Simulation summary

## the reaction Al(CH3)2Cl* → Al(CH3)Cl* + CH3* on Al-terminated RuAl(100) precovered with 6.5 CH3 per nm², 1.07 nm² cell
rev-vdW-DF2 results
remark: the saddle has no imaginary mode on a rigid slab; the layer rearranges into a higher form than its reference, and a lower one may exist
TS Al···C distance (bond cleavage): 3.66 Å
q_Bader(ads) at the TS: -0.36 e
zero-point energy correction to the forward activation energy: 0.00 eV

## Al(C2H5)F2(ads) → AlF2(ads) + C2H5(ads) on Ni2Al3(10-11) with Al termination
rev-vdW-DF2 results
TS Al···C distance (bond cleavage): 2.52 Å
magnitude of the TS imaginary frequency with the slab atoms held fixed: 32 1/cm
q_Bader(ads) at the TS: -1.45 e
zero-point energy correction to the forward activation energy: -0.03 eV

## reaction AlCpCl* → AlCl* + (Cp)* on Al-terminated NiAl(100)
rev-vdW-DF2 results
TS Al···C distance (bond cleavage): 2.68 Å
magnitude of the TS imaginary frequency with the slab atoms held fixed: 355 1/cm
q_Bader(ads) at the TS: -2.77 e
zero-point energy correction to the forward activation energy: -0.06 eV

## ligand release Al(CH3CH(CH2)CH3)Cl2* → AlCl2* + CH3CH(CH2)CH3* on the Al-terminated D023 ZrAl3(110) slab
rev-vdW-DF2 results
TS Al···C distance (bond cleavage): 2.11 Å
magnitude of the TS imaginary frequency with the slab atoms held fixed: 19 1/cm
q_Bader(ads) at the TS: -1.19 e
zero-point energy correction to the forward activation energy: -0.03 eV

## Al(CH3)2ClI* → Al(CH3)ClI* + CH3* on the Al/Cu-terminated θ-CuAl2(101) surface
rev-vdW-DF2 results
remark: an earlier saddle may be higher
TS Al···C distance (bond cleavage): 3.63 Å
magnitude of the TS imaginary frequency with the slab atoms held fixed: 21 1/cm
q_Bader(ads) at the TS: -0.73 e
zero-point energy correction to the forward activation energy: -0.01 eV